Computed values

Formula; Symmetry; System; Method; Remark; Substitution energy [eV]
NbIr2Co; #123; Mn substituting for Co (MnCo), 1 in 8; DFT-r2SCAN; doubtful: the cells may be in different spin or electronic states, so their differences needn't come from the stated change; -0.82
Mg2ScNi9; #166; Cd substituting for Mg (CdMg), 1 in 6; DFT-PBEsol; -; 0.54
L21 MnIr2Ga; -; Cr substituting for Mn (CrMn), 1 in 8; MACE-MPA-0 (machine-learned potential); -; 0.46
Rb2PoCl6; #87; Te substituting for Po (TePo), 1 in 4; SCAN; doubtful: it includes the strain energy of another functional's geometry; 0.33
Cd3Zn5S5Se3; #6; Bi substituting for Se (BiSe) (next to 3 Cd and 1 Zn), 1 in 6; DFT-PBEsol; doubtful; 2.56
Hg3SSe2; #8; Zn substituting for Hg (ZnHg) (next to 1 S and 3 Se), 1 in 18; DFT-PBEsol; -; -0.89
Bi2O2Te; I4/mmm; Sb substituting for Te, 1 in 5; DFT-r2SCAN; -; 1.58
W2MoS5Te; P3m1; P substituting for S (site 2 of 5), 1 in 20; DFT (LDA); doubtful: it includes the strain energy of another functional's geometry; 1.61